Calculated properties

| formula | system | functional | remark | thermochemical threshold Eth(0 K) [eV] |
|---|---|---|---|---|
| the gas-phase dissociative electron attachment e⁻ + MgClI → MgCl⁻ + I | - | B2GP-PLYP-D3(BJ)//ωB97X-D3(BJ) | not checked against measurements | 1.88 |
| dissociative electron ionisation of an isolated LaOCl molecule into LaCl⁺, atomic oxygen and 2 outgoing electrons | - | r2SCAN-D4//ωB97X-D3(BJ) | not checked against measurements | 13.35 |
| dissociative electron capture by gaseous RuOI to give RuO⁻ and atomic iodine | - | B2GP-PLYP-D3(BJ)//ωB97X-D3(BJ) | not checked against measurements; a ground state's spin is unsure; spin-contaminated | 1.40 |
| gas-phase dissociative electron attachment e⁻ + GeMe3(CF3) → GeMe3 + CF3⁻ | - | r2SCAN-D4//ωB97X-D3(BJ) | not checked against measurements | 1.79 |
| the gas-phase dissociative electron attachment e⁻ + ZrCl3(OSiH3) → ZrCl2(OSiH3)⁻ + Cl | - | r2SCAN-D4//ωB97X-D3(BJ) | not checked against measurements | 4.04 |
| H-atom loss on electron ionization of gaseous CHF=CH (products: CHFC⁺ + H + 2 e⁻) | parent molecule: 2-fluorovinyl radical | B2GP-PLYP-D3(BJ)//ωB97X-D3(BJ) | not checked against measurements | 15.07 |
| gas-phase dissociative electron attachment e⁻ + SiMe2(OMe) → SiMe(OMe) + CH3⁻ | - | ωB97M-V//ωB97X-D3(BJ) | not checked against measurements | 2.02 |